DFT results

With r2SCAN on HSE06 geometries, we obtain for a substitutional platinum dopant in diamond (carbon) (charge +1, spin 1/2, about C3v symmetry, nucleus: C with 4 C at 1.52 to 1.55 Å, 5.45 Å from the atom with the most spin, mean of 3 alike) (remark: in a test radical the isotropic part was over 25% off the all-electron value) an isotropic ¹³C hyperfine coupling a of 12.3 MHz and an axial ¹³C hyperfine coupling b (A∥ = a + 2b) of 1.43 MHz.
With r2SCAN on HSE06 geometries, we obtain for substitutional gold on the silicon site in beta-silicon carbide (3C polytype, charge -2, spin 1/2, about Cs symmetry, nucleus: C with 3 Si at 1.82 to 1.84 Å and 1 Au at 2.14 Å, with the most spin) (remark: in a test radical the isotropic part was over 25% off the all-electron value) an isotropic ¹³C hyperfine coupling a of 53.1 MHz and an axial ¹³C hyperfine coupling b (A∥ = a + 2b) of 29.6 MHz.
Calculations on C on O's site next to Nb on Hf's site in monoclinic HfO2 in P21/c (charge 0, spin 1/2, on the O site with 4 Hf at a mean 2.20 Å, about C1 symmetry, nucleus: C with 1 Nb at 2.00 Å and 3 Hf at 2.26 to 2.37 Å, part of the defect and with the most spin) with PBEsol on HSE06 geometries (remark: this charge is never the stable one) yield an isotropic ¹³C hyperfine coupling a of 32.3 MHz, an axial ¹³C hyperfine coupling b (A∥ = a + 2b) of 51.1 MHz and a net spin on the atom (in its Voronoi cell) of 0.624 electrons.
With r2SCAN on HSE06 geometries, we obtain for C on Al's site next to Mg on Al's site in alpha-Al2O3 in R-3c (charge +2, spin 1, about C1 symmetry, nucleus: C with 3 O at 1.29 to 1.30 Å, part of the defect, 2.83 Å from the atom with the most spin) (remark: in a test radical the isotropic part was over 25% off the all-electron value) an isotropic ¹³C hyperfine coupling a of 0.02 MHz and an axial ¹³C hyperfine coupling b (A∥ = a + 2b) of 0.52 MHz.